Simulation summary

derived from the filling of voids (a learned potential's choice of filling) gives eta2-CuAl an interstitial lithium storage capacity of 115 mAh/g.
r²SCAN+rVV10 gives an orthorhombic BaIr2In3(010) slab in Cmcm, #63 a γ_surf of 1.0 J m-2.
DFT-r2SCAN predicts that the (110) surface of La12Ni6Ga in Im-3 (another cut, no spin) (remark: perhaps lowered by a distortion) has a γ_surf of 0.8 J m-2.
DFT-r2SCAN gives tetragonal BaPdSn3 in I4mm, #107 a bulk modulus B of 61 GPa.
the RPA on formation and cohesion (on r²SCAN's orbitals) gives orthorhombic MgSiN2 a cohesive energy E_coh from ACFDT-RPA of 5.16 eV/atom and a ΔEf^RPA of -1.32 eV/atom.
DFT-r2SCAN gives Nd6SbO12 in R-3 a formation energy of -3.2 eV/atom.
DFT-r2SCAN predicts that orthorhombic Hf3MoZn2 in Cmmm, #65 has a density ρ of 11.72 g/cm3, an E_compound − E_competing phases of 3 meV atom⁻¹, a cohesive energy (E_coh) of 4.87 eV/atom and a DOS at EF of 0.76 per eV per atom.
DFT-r2SCAN predicts that hexagonal BaAgP in P63/mmc, #194 has a bulk modulus B of 56 GPa.
AFQMC on cohesion (against r²SCAN) gives A-type Y2O3 an AFQMC correction to E_coh of 0.05 eV/atom.
DFT-r2SCAN gives an epsilon-TaN(10-10) slab in P-62m, #189 a γ_surf of 3.3 J m-2.
DFT-r2SCAN predicts that an orthorhombic La2Ni4Zn5(012) slab in Fmmm, #69 (spin-unpolarized) (remark: perhaps lowered by a distortion) has a γ_surf of 1.2 J m-2.
In the lab, TiSi (Pnma) shows a formation enthalpy of -164.6 kJ/mol (298 K). the RPA on formation and cohesion (on r²SCAN's orbitals) gives FeB-type TiSi (remark: from hcp Ti) a ΔEf^RPA of -0.69 eV/atom.